Simulation summary

PdNiAuIn (space group Pmmm) | HSE | θ$_{D}$ from the mean sound velocity: 292.3 K
NaSnAs (space group P63mc) | rev-vdW-DF2 | average volume per atom: 27.5 A^3/atom
Hg2Cd4SeTe5 (space group P3m1), on the lattice of Hg2Zn4SeTe5 | HSE | computed min. direct gap: 0.551 eV
ordered ZnS$_{0.5}$Se$_{0.25}$Te$_{0.25}$ (space group R3m) | Stillinger-Weber (force field) | average volume per atom: 22.9 A^3/atom
BaCa2SeO6 (space group R-3), +1% biaxial strain in the (0001) plane | GGA-PBEsol | strain energy E$_{s}$: 1.790 meV per atom | half-trace of the in-plane stress tensor (compression negative): 2.289 GPa
Ga$_{2}$S$_{2}$Te (space group R3m) | r2SCAN+rVV10 | heat of formation: -0.49 eV/atom
ScCu$_{3}$AuSn (space group R3m) | GGA-PBEsol | electronic DOS in a window of about ±0.4 eV centered on the Fermi energy: 0.568 states/eV per atom | highest zone-center phonon frequency of the computed cell: 288.3 cm^-1
Zr$_{6}$ScGa$_{2}$P$_{3}$ (space group C2/m) | MACE-MPA-0 (machine-learned potential) | heat of formation: -0.79 eV/atom
Eu$_{2}$PdCuP$_{2}$ (space group P-6m2) | HISS | lowest optical-branch frequency at the BZ center (negative for an imaginary mode): 72.49 cm^-1
V$_{3}$Mn (space group P4/mmm) | GGA-PBEsol | θ$_{D}$ from the mean sound velocity: 518.3 K
Mg4IrPtSi2 (space group P-6m2) | PET-OMat-S (machine-learned potential) | average volume per atom: 17.1 A^3/atom
CaMg$_{3}$Ge$_{8}$ (space group R-3m) | GGA-PBEsol | second-order elastic constant C$_{33}$: 86.34 GPa | second-order elastic constant C$_{44}$: 23.64 GPa | Voigt-Reuss-Hill Poisson ratio ν$_{VRH}$: 0.273 | longitudinal wave speed c$_{L}$ in a polycrystal: 4.579 km s⁻¹ | transverse elastic wave velocity in the polycrystal: 2.557 km s⁻¹ | θ$_{D}$ from the mean sound velocity: 305.4 K
V4InGaC2 (space group P-6m2) | MACE-MPA-0 (machine-learned potential) | K$_{0}$: 171 GPa
YIr (space group P6$_{3}$/mmc), same cell size and shape as LaIr | GGA-PBEsol | mean NN distance: 2.890 Å | average Y-site bond length (6 nearest neighbors): 2.930 Å
RhCuAl$_{6}$ (space group Fm-3m) | HSE (remark: doubtful) | electronic DOS in a window of about ±0.2 eV centered on the Fermi energy: 0.297 states/eV per atom
cubic dicalcium stannide | GGA-PBEsol | Voigt-Reuss-Hill Poisson ratio ν$_{VRH}$: 0.232 | longitudinal wave speed c$_{L}$ in a polycrystal: 4.419 km s⁻¹ | transverse elastic wave velocity in the polycrystal: 2.610 km s⁻¹ | θ$_{D}$ from the mean sound velocity: 263.7 K